Simulation summary

SrAgSbSe3 (P21/m) by r²SCAN+rVV10 => Pugh's ductility index (B/G) 2.09, vl 3.48 km/s, vt 1.88 km/s, average elastic wave velocity vm 2.10 km/s, Debye temperature θD 211 K, minimum lattice thermal conductivity 0.46 W/(m·K)
VWFe4 (P-3m1) by r²SCAN => Fermi-level density of states g(EF) in the presence of SOC 0.98 per eV per atom, SOC-corrected cohesive energy 5.00 eV per atom
TaO (Pm-3m, #221) by r²SCAN => bulk elastic modulus 284 GPa
Ce3Pd6Sb5 (Pmmn, #59) by r²SCAN => minimum Pd–Sb interatomic distance 2.62 Å, shortest Pd–Pd bond length 2.77 Å, minimum Ce–Pd interatomic distance 3.31 Å, minimum Ce–Sb interatomic distance 3.31 Å
BaCeV2O8 (P-3m1, #164) by r²SCAN => average Bader charge of Ba 1.69 e, average Bader charge of Ce 2.49 e, average Bader charge of V 2.26 e, average Bader charge of O -1.09 e
Ti4AlSn (C2/m, #12) by r²SCAN => bulk elastic modulus 122 GPa
Pd7Cu4Sn (P-3m1) by r²SCAN => palladium 4d density of states at the Fermi energy per eV per palladium atom 0.32, copper 3d density of states at the Fermi energy per eV per copper atom 0.14, tin 5s density of states at the Fermi energy per eV per tin atom 0.085, tin 5p density of states at the Fermi energy per eV per tin atom 0.41
Ti4Co3 (R-3, #148) by r²SCAN => logarithmic volume derivative of the magnetic moment 2.22, hydrostatic bulk modulus 137 GPa